Formula & Space group & Method & Remark & Total magnetic moment per atom [μ_B/atom] \\
\hline
Dy$_{2}$CrGeO$_{8}$ & I-4m2, no. 119 & r²SCAN & 4f moments left out & 0.0 \\
copper(I) perrhenate & Cmcm, no. 63 & r²SCAN+rVV10 & - & 0.0 \\
MgRu$_{2}$Sb & Fm-3m, no. 225 & r²SCAN & - & 0.0 \\
SrRh2Ge2 & I4/mmm & GGA-PBE & - & 0.0 \\
CaAl$_{2}$Si$_{2}$ & P-3m1, no. 164 & r²SCAN & - & 0.0 \\
BeSnI$_{4}$ & Cm, no. 8 & HSE06+D3 & - & 0.0 \\
AcHfN$_{2}$ & R-3m, no. 166 & r²SCAN & - & 0.0 \\
magnesium monoxide & P6$_{3}$/mmc, no. 194 & r²SCAN & - & 0.0 \\